| Formula | Space group | Functional | Remark | net magnetic moment μ [Bohr magnetons per atom] |
|---|---|---|---|---|
| NiB₃₂As₃₂ | P-43m, no. 215 | DFT (r2SCAN) | - | 0.00 |
| NiTi₁₃Ge₂O₃₂ | Immm, no. 71 | r²SCAN+U | - | 0.00 |
| Cu₁₆SiB₁₅PSe₃₁ | P1, no. 1 | r²SCANh | - | 0.00 |
| Sc4SbO4(AsO4)3 | P-4m2 | DFT (r2SCAN) | - | 0.00 |
| BaSi2O5 | P21/c | DFT (r2SCAN) | - | 0.00 |
| Hf₁₀Ta₂Be₄HgSi₈Te₄ | Cmmm, no. 65 | r²SCAN+rVV10 | - | 0.00 |
| Gd2LuYSi2O10 | P-1 | DFT (r2SCAN) | the magnetic order is undecided | 0.00 |
| Sr₃BiI₃ | Pm-3m, no. 221 | r²SCAN+rVV10 | - | 0.00 |
| CaBi₂O₆ | Pnma, no. 62 | DFT (r2SCAN) | - | 0.00 |
| HfSn₂O₆ | Pmma, no. 51 | DFT (r2SCAN) | - | 0.00 |
| SrCa3Ga4Al2O12(O2) | Cm | hybrid DFT (HSE06) | - | 0.00 |
| Si₂₉S | I-4, no. 82 | DFT (r2SCAN) | - | 0.00 |
| V4C3Te | P63/mmc | DFT (r2SCAN) | - | 0.19 |
| Sb₂Po₃ | R-3m, no. 166 | r²SCAN+D4 | - | 0.00 |
| Ca(HSO₄)₂ | P-1, no. 2 | r²SCAN+rVV10 | - | 0.00 |
| WAl₄ | Cm, no. 8 | DFT (r2SCAN) | - | 0.00 |